Formula; Symmetry; Case; Theory; Result
CuAgLa2; Pmn21; (100)-oriented surface, 9.4 Å slab; HISS+SOC; theoretical band-gap energy 0.00 eV
TaCaAs2; R-3m; Si replacing As (Si_As), 1 in every 14 substituted; DFT-r2SCAN; DOS within ~0.4 eV of E_F 0.419 states/eV per atom
CaBaSb; P4/nmm; (100)-oriented surface, 12.3 Å slab; r2SCAN+D3(BJ)+SOC; DOS within ~0.2 eV of E_F 0.973 states/eV per atom
LaO3; Cmcm; -; DFT-PBEsol; V/N 13.1 Å³ per atom
InPt2Ca2; C2/c; -; BEEF-vdW; DOS within ~0.2 eV of E_F 0.371 states/eV per atom
CoIr3; R-3m; (11-20)-oriented surface, 5.4 Å slab; BEEF-vdW; theoretical band-gap energy 0.00 eV
NiPt3Fe4; P4/mmm; (110)-oriented surface, 3.8 Å slab; DFT-HSE06; theoretical band-gap energy 0.00 eV
chalcopyrite CdSnP2; I-42d; Re substituting for Sn, 1 in 10; WC; "net spin magnetisation per cell 0.999 μB; maximum local spin moment 0.509 μB"